Simulation summary

Q: What does PBE+D3(BJ) give for Sn4S6TeSe in Pm?
A: The highest zone-centre vibration of the computed cell is 309.8 cm⁻¹ and the energy of mixing from Sn2S3Se and Sn2S3Te in the P21/m structure is 3.695 meV/atom.

Q: What does PBEsol give for O_N in Al3NP2 in C222 (1 out of 4)?
A: The substitution energy is -1.4 eV.

Task: estimate the r2SCAN+D3(BJ)-ATM result for F substituting for O (site 2 of 2) in Mg2TiGeO6 in R3 (1 in 24).
Answer: net spin moment of the cell 1 μB and largest spin moment on one atom 0.414 μB

Task: estimate the PET-OMat-S (machine-learned potential) result for Mg4SiGe in P4/mmm.
Answer: shear modulus (Hill average) 43.08 GPa, Young's modulus (Hill average) 104.3 GPa, energy of mixing from Mg2Si and Mg2Ge in the Fm-3m structure -0.696 meV/atom, Poisson's ratio (Hill average) 0.210, longitudinal speed of sound in a polycrystal 6.821 km/s and transverse speed of sound in a polycrystal 4.131 km/s